monoclinic K2SnHfSe4 in #10 / r2SCAN+SOC (remark: doubtful: the gap is so narrow that the bands may be inverted) / harmonic mean of the directional hole effective masses 0.286 mₑ
Al2BP2As in I-4m2 / MGGAC / harmonic mean of the directional hole effective masses 0.351 mₑ
SrPb3Te4 in Cmmm / HLE17 (remark: doubtful) / harmonic mean of the directional hole effective masses 0.215 mₑ
orthorhombic SrGeO2 in #59 / r2SCAN / harmonic mean of the directional hole effective masses 3.168 mₑ
tetragonal Cs2AlBr5 in #123 / mTASK (remark: doubtful) / harmonic mean of the directional hole effective masses 1.810 mₑ
tetragonal MoWS6 in #103 / r2SCAN+D3(BJ) / harmonic mean of the directional hole effective masses 1.347 mₑ / frequency of the highest optical mode at Γ in the computed cell 566.0 cm^-1
tetragonal PbAg2Se2 in #139 / r2SCAN (remark: doubtful) / harmonic mean of the directional hole effective masses 0.155 mₑ
tetragonal Sr2Sc2O5 in #123 / SCAN+rVV10 / harmonic mean of the directional hole effective masses 1.162 mₑ